Computed values

AgCu2NbSe4 (#111), electrons in the conduction band by HSE06 + spin-orbit coupling → thermopower at 900 K for a doping level of 1e+18 cm⁻³ -698 μV/K, thermopower at 900 K for a doping level of 1e+19 cm⁻³ -501 μV/K, thermopower at 900 K for a doping level of 1e+20 cm⁻³ -308 μV/K, thermopower at 900 K for a doping level of 1e+21 cm⁻³ -140 μV/K
Li3BN2 (#136), electrons in the conduction band by r2SCAN + spin-orbit coupling → thermopower at 900 K for a doping level of 1e+18 cm⁻³ -698 μV/K, thermopower at 900 K for a doping level of 1e+19 cm⁻³ -500 μV/K, thermopower at 900 K for a doping level of 1e+20 cm⁻³ -305 μV/K, thermopower at 900 K for a doping level of 1e+21 cm⁻³ -131 μV/K